Simulation summary

Within r²SCAN, Ni12La2P7 (P-6) is found to have a Ni–P nearest-neighbor distance of 2.12 angstrom and a La–P nearest-neighbor distance of 2.96 angstrom.
NpPtSb (F-43m) was studied in r²SCAN, where its Np–Pt nearest-neighbor distance equals 2.90 angstrom and its Pt–Sb nearest-neighbor distance equals 2.90 angstrom.
CuLaF6 (R-3) was studied in r²SCAN, where its Cu–F nearest-neighbor distance equals 1.88 angstrom and its La–F nearest-neighbor distance equals 2.36 angstrom.
GaPdRuZr (I-4m2) was studied in r²SCAN, where its Ru–Ga nearest-neighbor distance equals 2.76 angstrom, its Zr–Pd nearest-neighbor distance equals 2.76 angstrom and its Zr–Ru nearest-neighbor distance equals 2.76 angstrom.
RbNaTcCl6 (P-31c) was studied in r2SCAN+rVV10, where its Tc–Cl nearest-neighbor distance equals 2.36 angstrom, its Na–Cl nearest-neighbor distance equals 2.75 angstrom and its Rb–Cl nearest-neighbor distance equals 3.22 angstrom.
C30H22N6 (P-1) was studied in r2SCAN+rVV10, where its C–H nearest-neighbor distance equals 1.08 angstrom, its C–N nearest-neighbor distance equals 1.17 angstrom and its distance between nearest carbon atoms equals 1.38 angstrom.
Within r2SCAN+U, CoCdLi2F6 (R3) is found to have a Li–F nearest-neighbor distance of 1.92 angstrom, a Co–F nearest-neighbor distance of 2.03 angstrom and a Cd–F nearest-neighbor distance of 2.18 angstrom.
ScVRu2 (P4/mmm) was studied in r²SCAN, where its Sc–Ru nearest-neighbor distance equals 2.67 angstrom and its V–Ru nearest-neighbor distance equals 2.67 angstrom.
Within r²SCAN, PuSm2Ca3N6 (C2/m) is found to have a Pu–N nearest-neighbor distance of 2.12 angstrom, a Sm–N nearest-neighbor distance of 2.46 angstrom and a Ca–N nearest-neighbor distance of 2.49 angstrom.
Within r²SCAN, NaGe6As6 (C2/m) is found to have a distance between nearest germanium atoms of 2.45 angstrom, a Ge–As nearest-neighbor distance of 2.46 angstrom and a Na–As nearest-neighbor distance of 3.11 angstrom.
Ni2SmGe2 (I4/mmm) was studied in r²SCAN, where its Ni–Ge nearest-neighbor distance equals 2.35 angstrom and its Sm–Ge nearest-neighbor distance equals 3.16 angstrom.
Mg4RhPt2 (R-3m) was studied in r²SCAN, where its Mg–Pt nearest-neighbor distance equals 2.65 angstrom and its Mg–Rh nearest-neighbor distance equals 2.69 angstrom.
Tb4SiBr6 (Pbam) was studied in r2SCAN+rVV10, where its Tb–Si nearest-neighbor distance equals 2.72 angstrom and its Tb–Br nearest-neighbor distance equals 2.89 angstrom.
Pt2Ni2V (C2/m) was studied in r²SCAN, where its distance between nearest nickel atoms equals 2.52 angstrom, its Ni–Pt nearest-neighbor distance equals 2.57 angstrom and its V–Ni nearest-neighbor distance equals 2.57 angstrom.
Within r2SCAN+rVV10, Sc2USr3As6 (C2/m) is found to have a U–As nearest-neighbor distance of 2.76 angstrom, a Sc–As nearest-neighbor distance of 2.80 angstrom and a Sr–As nearest-neighbor distance of 3.11 angstrom.
IrTi5 (Cmmm) was studied in r²SCAN, where its Ti–Ir nearest-neighbor distance equals 2.71 angstrom and its distance between nearest titanium atoms equals 2.74 angstrom.
FeMn3As2 (Ibam) was studied in r²SCAN, where its Fe–As nearest-neighbor distance equals 2.53 angstrom and its Mn–As nearest-neighbor distance equals 2.54 angstrom.
Within r2SCAN+rVV10, Zr5As2Te4 (R-3m) is found to have a Zr–As nearest-neighbor distance of 2.67 angstrom and a Zr–Te nearest-neighbor distance of 2.90 angstrom.
Within r²SCAN, PdRhV (I4mm) is found to have a V–Rh nearest-neighbor distance of 2.54 angstrom and a V–Pd nearest-neighbor distance of 2.68 angstrom.
PbCaSr2Se4 (P2/m) was studied in r2SCAN+rVV10, where its Ca–Se nearest-neighbor distance equals 3.01 angstrom, its Pb–Se nearest-neighbor distance equals 3.07 angstrom and its Sr–Se nearest-neighbor distance equals 3.07 angstrom.
Ca3Ag3P (Cmcm) was studied in r²SCAN, where its distance between nearest silver atoms equals 2.81 angstrom and its Ca–P nearest-neighbor distance equals 2.92 angstrom.
Within r²SCAN, Pt3Ni4Fe (Immm) is found to have a distance between nearest nickel atoms of 2.52 angstrom, a Ni–Pt nearest-neighbor distance of 2.56 angstrom and a Fe–Pt nearest-neighbor distance of 2.62 angstrom.
Co9Cu3O16 (C222) was studied in r2SCAN+U, where its Co–O nearest-neighbor distance equals 1.89 angstrom and its Cu–O nearest-neighbor distance equals 1.94 angstrom.
Within r2SCAN+rVV10, C16H10CdN4O4S2 (P-1) is found to have a Cd–O nearest-neighbor distance of 2.19 angstrom.
Within r2SCAN+U+rVV10, MnOAt2 (C2/m) is found to have a Mn–O nearest-neighbor distance of 1.78 angstrom and a Mn–At nearest-neighbor distance of 2.82 angstrom.
Within r²SCAN, Cs2NaCoC6N6 (P21/c) is found to have a C–N nearest-neighbor distance of 1.16 angstrom, a Co–C nearest-neighbor distance of 1.87 angstrom, a Na–N nearest-neighbor distance of 2.46 angstrom and a Cs–N nearest-neighbor distance of 3.28 angstrom.
Within r²SCAN, Np3PaLi4S8 (R-3m) is found to have a Li–S nearest-neighbor distance of 2.73 angstrom, a Pa–S nearest-neighbor distance of 2.76 angstrom and a Np–S nearest-neighbor distance of 2.79 angstrom.
InZn2Ba6 (Immm) was studied in r²SCAN, where its distance between nearest zinc atoms equals 2.51 angstrom, its Ba–Zn nearest-neighbor distance equals 3.48 angstrom and its Ba–In nearest-neighbor distance equals 3.69 angstrom.
Within r²SCAN, Al3Ta5 (C2/m) is found to have a distance between nearest aluminum atoms of 2.55 angstrom, a distance between nearest tantalum atoms of 2.55 angstrom and a Ta–Al nearest-neighbor distance of 2.73 angstrom.
Within r2SCAN+U+rVV10, CuAgCs2Br4Cl2 (I4/mmm) is found to have a Cu–Br nearest-neighbor distance of 2.39 angstrom, an Ag–Cl nearest-neighbor distance of 2.42 angstrom and a Cs–Cl nearest-neighbor distance of 3.69 angstrom.
Cu3Rh2Sc4 (C2/m) was studied in r²SCAN, where its distance between nearest copper atoms equals 2.53 angstrom, its Sc–Cu nearest-neighbor distance equals 2.68 angstrom and its Sc–Rh nearest-neighbor distance equals 2.68 angstrom.
TlCuZrSe2S (Cmcm) was studied in r²SCAN, where its Cu–S nearest-neighbor distance equals 2.32 angstrom, its Cu–Se nearest-neighbor distance equals 2.41 angstrom, its Zr–S nearest-neighbor distance equals 2.61 angstrom and its Tl–S nearest-neighbor distance equals 3.26 angstrom.